DFT results

According to GGA-PBEsol, the Ti-Mo-Sn compound TiMoSn (space group No. 139) has a DOS within ~0.2 eV of E_F of 0.769 states/eV per atom, a G_Hill of 54.30 GPa, a VRH-averaged elastic modulus E of 143.0 GPa, a C11 of 222.9 GPa, a C12 of 68.82 GPa and a C13 of 100.3 GPa.
At the PBEsol+SOC level, the (010) surface of GdRu2B2 (space group Fddd) (8.9 Å film) shows a DOS within ~0.2 eV of E_F of 0.598 states/eV per atom, a maximum atom-resolved spin moment of 6.739 Bohr magnetons and a max. abs. orbital moment on a single atom of 0.078 Bohr magnetons.
At the HISS level, the (11-20) surface of Ba-Pd-Au compound BaPd₂Au (space group No. 166) (9.2 Å film) shows a DOS within ~0.2 eV of E_F of 0.264 states/eV per atom.
According to r2SCAN+D3(BJ)-ATM, the (100) surface of FrVTe₂ (francium vanadium telluride) (space group No. 15) (11.3 Å film) has a DOS within ~0.2 eV of E_F of 0.477 states/eV per atom, a spin polarization ratio near the Fermi energy of 100 % and a maximum atom-resolved spin moment of 2.290 Bohr magnetons.
According to GGA-PBEsol, the (110) surface of Pd-Au-Al compound Pd₂Au₆Al (space group No. 12) (5.8 Å film) (remark: doubtful) has a DOS within ~0.2 eV of E_F of 0.325 states/eV per atom.
At the r²SCAN level, TiNb₃C₂N₂ (100) (space group No. 139) (6.6 Å film) shows a DOS within ~0.2 eV of E_F of 0.401 states/eV per atom.
According to HSE, Y₂TeS (11-20) (space group No. 160) (9.9 Å film) has a DOS within ~0.2 eV of E_F of 0.508 states/eV per atom.
At the MS-PBEl level, Heusler ZrNi₂In (space group No. 225) shows a DOS within ~0.2 eV of E_F of 0.783 states/eV per atom and an average Fermi velocity of 3.514 10⁵ m/s.